With LAK on r2SCAN geometries, we obtain for an In atom (neighbours O at 2.05, 2.15 and 2.18 Å; nearest metal Zn at 2.98 Å; 2.11 Å from the defect) with the most spin in its sphere at an O vacancy holding one H (charge 0; as H on metal; the missing O was bonded to 2 In and 1 Zn; nearest metals In at 2.1 Å, Zn at 2.5 Å, In at 2.5 Å, Zn at 2.6 Å and Zn at 3.7 Å) in reduced-density amorphous InGaZnO4 (ρ = 4.75 g cm⁻³) (remark: not checked against measurements; a learned potential made the glass; the isotropic part lacks core polarization; this form is never the stable one in HSE06) an isotropic hyperfine parameter a for In-115 of 7622 MHz, a smallest-magnitude eigenvalue of the In-115 hyperfine matrix of 7520 MHz, a ¹¹⁵In hyperfine coupling tensor principal component (intermediate in magnitude) of 7523 MHz and a principal hyperfine parameter A_ii of ¹¹⁵In (largest in magnitude) of 7825 MHz. With LAK on r2SCAN geometries, we obtain for an In atom (neighbours O at 2.13, 2.13, 2.14, 2.15 and 2.22 Å; nearest metal Ga at 3.10 Å; 2.49 Å from the defect) at an O vacancy with one H 4.0 Å away (charge 0; as H on metal; the missing O was bonded to 4 Zn; the metals nearest to the vacant site are Zn at 1.7 Å, Zn at 1.9 Å, Zn at 2.0 Å, In at 2.5 Å and Zn at 3.2 Å) in amorphous phase of In-Ga-Zn-O with 5:1:6 cation stoichiometry (remark: not checked against measurements; a learned potential made the glass; it may ionize in a larger cell; the isotropic part lacks core polarization; this form is never the stable one in HSE06) an isotropic hyperfine parameter a for In-115 of 102 MHz, a smallest-magnitude eigenvalue of the In-115 hyperfine matrix of 97.0 MHz, a ¹¹⁵In hyperfine coupling tensor principal component (intermediate in magnitude) of 98.0 MHz and a principal hyperfine parameter A_ii of ¹¹⁵In (largest in magnitude) of 111 MHz. With r2SCAN meta-GGA, we obtain for an In atom (neighbours O at 2.03, 2.10, 2.30 and 2.44 Å; nearest metal In at 2.99 Å; 1.72 Å from the defect) with the most spin in its sphere at an O vacancy with one H 2.1 Å away (charge 0; as H on metal; the missing O was bonded to 2 In, 1 Ga and 1 Zn; the metals nearest to the vacant site are In at 1.7 Å, In at 1.8 Å, Ga at 2.5 Å, Zn at 2.6 Å and Zn at 3.2 Å) in amorphous phase of In-Ga-Zn-O with 2:1:3 cation stoichiometry (remark: not checked against measurements; a learned potential made the glass; this method's Ga and In couplings were 30 to 70% too small in two measured radicals; the isotropic part lacks core polarization; this form is never the stable one in HSE06) an isotropic hyperfine parameter a for In-115 of 2145 MHz, a smallest-magnitude eigenvalue of the In-115 hyperfine matrix of 2049 MHz, a ¹¹⁵In hyperfine coupling tensor principal component (intermediate in magnitude) of 2056 MHz and a principal hyperfine parameter A_ii of ¹¹⁵In (largest in magnitude) of 2329 MHz. Calculations on an In atom (neighbours O at 2.06, 2.11, 2.16, 2.18 and 2.26 Å; nearest metal In at 3.15 Å; 5.34 Å from the defect) at an O vacancy holding one H (charge 0; as H on metal; the missing O was bonded to 2 In and 1 Zn; nearest metals Zn at 1.8 Å, In at 1.8 Å, In at 3.3 Å, Ga at 3.5 Å and In at 3.5 Å) in amorphous phase of In-Ga-Zn-O with 4:2:3 cation stoichiometry with r2SCAN meta-GGA (remark: not checked against measurements; a learned potential made the glass; it may ionize in a larger cell; this method's Ga and In couplings were 30 to 70% too small in two measured radicals; the isotropic part lacks core polarization; this form is never the stable one in HSE06) yield an isotropic hyperfine parameter a for In-115 of 84.9 MHz, a smallest-magnitude eigenvalue of the In-115 hyperfine matrix of 83.4 MHz, a ¹¹⁵In hyperfine coupling tensor principal component (intermediate in magnitude) of 83.4 MHz and a principal hyperfine parameter A_ii of ¹¹⁵In (largest in magnitude) of 87.8 MHz. Calculations on an In atom (neighbours O at 2.05, 2.18, 2.18, 2.18 and 2.41 Å; nearest metal Zn at 3.18 Å; 6.72 Å from the defect) at an O vacancy holding one H (charge 0; as H on metal; the missing O was bonded to 3 In; nearest metals In at 2.1 Å, In at 2.1 Å, In at 2.2 Å, In at 3.1 Å and Zn at 3.5 Å) in indium zinc oxide (amorphous, 5 In per 1 Zn) with r2SCAN meta-GGA (remark: not checked against measurements; a learned potential made the glass; the structure isn't a minimum in HSE06; it may ionize in a larger cell; this method's Ga and In couplings were 30 to 70% too small in two measured radicals; the isotropic part lacks core polarization; this form is never the stable one in HSE06) yield an isotropic hyperfine parameter a for In-115 of 164 MHz, a smallest-magnitude eigenvalue of the In-115 hyperfine matrix of 161 MHz, a ¹¹⁵In hyperfine coupling tensor principal component (intermediate in magnitude) of 161 MHz and a principal hyperfine parameter A_ii of ¹¹⁵In (largest in magnitude) of 168 MHz. With r2SCAN meta-GGA, we obtain for the metal with the most spin at an O vacancy holding one H (charge 0; with one electron trapped on metals) in amorphous In-Ga-Zn oxide (In:Ga:Zn = 1:1:4) (remark: not checked against measurements; a learned potential made the glass; this method's Ga and In couplings were 30 to 70% too small in two measured radicals; the isotropic part lacks core polarization; such forms are almost never the stable ones; some sites may ionize in a larger cell; some sites have a separate and much higher structure than the next lower charge's) a Fermi contact hyperfine constant for ¹¹⁵In, mean of 4 cases where the site is In of 5075 MHz, a ¹¹⁵In isotropic hyperfine parameter a_iso (lower end of the range over 4 sites where that metal is In) of 2350 MHz, a maximum isotropic ¹¹⁵In hyperfine coupling constant among 4 sites where that atom is In of 7119 MHz, a scatter (1σ) of the isotropic ¹¹⁵In hyperfine coupling over 4 sites where that is In of 2063 MHz, an isotropic ⁶⁹Ga hyperfine coupling, mean over 5 sites where that is Ga of 1790 MHz and a lowest isotropic ⁶⁹Ga hyperfine coupling constant among 5 sites where that is Ga of 1194 MHz. With HSE06 on r2SCAN geometries, we obtain for an In atom (neighbours O at 2.10, 2.15, 2.16, 2.20, 2.25 and 2.32 Å; nearest metal In at 3.14 Å; 4.61 Å from the defect) at an O vacancy holding one H (charge 0; as H on metal; the missing O was bonded to 1 In and 3 Zn; nearest metals Zn at 2.0 Å, Zn at 2.0 Å, In at 2.2 Å, Zn at 2.8 Å and In at 3.0 Å) in amorphous phase of In-Ga-Zn-O with 3:1:1 cation stoichiometry (remark: not checked against measurements; a learned potential made the glass; it may ionize in a larger cell; this method's Ga and In couplings were 30 to 70% too small in two measured radicals; the isotropic part lacks core polarization; this form is never the stable one in HSE06) an isotropic hyperfine parameter a for In-115 of 79.0 MHz, a smallest-magnitude eigenvalue of the In-115 hyperfine matrix of 74.0 MHz, a ¹¹⁵In hyperfine coupling tensor principal component (intermediate in magnitude) of 75.0 MHz and a principal hyperfine parameter A_ii of ¹¹⁵In (largest in magnitude) of 87.0 MHz. With HSE06 on r2SCAN geometries, we obtain for an In atom (neighbours O at 2.02, 2.04, 2.29, 2.30 and 2.31 Å; nearest metal Zn at 3.11 Å; 5.12 Å from the defect) at an O vacancy with one H 2.7 Å away (charge 0; as H on metal; the missing O was bonded to 3 In; the metals nearest to the vacant site are In at 1.7 Å, Zn at 2.4 Å, In at 2.5 Å, Zn at 2.5 Å and Zn at 3.2 Å) in amorphous In-Zn oxide (In:Zn = 2:1) (remark: not checked against measurements; a learned potential made the glass; the structure isn't a minimum in HSE06; it may ionize in a larger cell; this method's Ga and In couplings were 30 to 70% too small in two measured radicals; the isotropic part lacks core polarization; this form is never the stable one in HSE06) an isotropic hyperfine parameter a for In-115 of 20.7 MHz, a smallest-magnitude eigenvalue of the In-115 hyperfine matrix of 20.3 MHz, a ¹¹⁵In hyperfine coupling tensor principal component (intermediate in magnitude) of 20.4 MHz and a principal hyperfine parameter A_ii of ¹¹⁵In (largest in magnitude) of 21.4 MHz. With r2SCAN meta-GGA, we obtain for an In atom (neighbours O at 2.02, 2.09, 2.10, 2.11 and 2.48 Å; nearest metal Ga at 3.13 Å; 5.6 Å from the defect) at an O vacancy holding one H (charge 0; as H on metal; the missing O was bonded to 1 In, 2 Ga and 1 Zn; nearest metals Ga at 1.9 Å, Zn at 2.1 Å, Ga at 2.5 Å, In at 2.7 Å and Ga at 3.3 Å) in amorphous phase of In-Ga-Zn-O with 2:3:1 cation stoichiometry (remark: not checked against measurements; a learned potential made the glass; it may ionize in a larger cell; this method's Ga and In couplings were 30 to 70% too small in two measured radicals; the isotropic part lacks core polarization; this form is never the stable one in HSE06) an isotropic hyperfine parameter a for In-115 of 214 MHz, a smallest-magnitude eigenvalue of the In-115 hyperfine matrix of 210 MHz, a ¹¹⁵In hyperfine coupling tensor principal component (intermediate in magnitude) of 210 MHz and a principal hyperfine parameter A_ii of ¹¹⁵In (largest in magnitude) of 222 MHz. With LAK on r2SCAN geometries, we obtain for an In atom (neighbours O at 2.09, 2.15, 2.21 and 2.32 Å; nearest metal Zn at 2.86 Å; 1.78 Å from the defect) with the most spin in its sphere at an O vacancy with one H 3.4 Å away (charge 0; as H on metal; the missing O was bonded to 1 In, 2 Ga and 1 Zn; the metals nearest to the vacant site are In at 1.8 Å, Zn at 2.0 Å, Ga at 2.5 Å, Ga at 3.2 Å and Ga at 3.3 Å) in amorphous In-Ga-Zn oxide (In:Ga:Zn = 1:2:1) (remark: not checked against measurements; a learned potential made the glass; the isotropic part lacks core polarization; this form is never the stable one in HSE06) an isotropic hyperfine parameter a for In-115 of 5201 MHz, a smallest-magnitude eigenvalue of the In-115 hyperfine matrix of 5086 MHz, a ¹¹⁵In hyperfine coupling tensor principal component (intermediate in magnitude) of 5090 MHz and a principal hyperfine parameter A_ii of ¹¹⁵In (largest in magnitude) of 5427 MHz. With HSE06 on r2SCAN geometries, we obtain for an In atom (neighbours O at 2.06, 2.08, 2.15, 2.24, 2.40 and 2.56 Å; nearest metal Ga at 3.06 Å; 5.25 Å from the defect) at an O vacancy holding one H (charge 0; as H on metal; the missing O was bonded to 3 In and 1 Ga; nearest metals Ga at 2.1 Å, In at 2.5 Å, In at 2.7 Å, In at 3.2 Å and In at 3.2 Å) in indium gallium oxide (amorphous, 1 In per 1 Ga) (remark: not checked against measurements; a learned potential made the glass; this method's Ga and In couplings were 30 to 70% too small in two measured radicals; the isotropic part lacks core polarization; this form is never the stable one in HSE06) an isotropic hyperfine parameter a for In-115 of 48.6 MHz, a smallest-magnitude eigenvalue of the In-115 hyperfine matrix of 44.4 MHz, a ¹¹⁵In hyperfine coupling tensor principal component (intermediate in magnitude) of 44.6 MHz and a principal hyperfine parameter A_ii of ¹¹⁵In (largest in magnitude) of 56.7 MHz.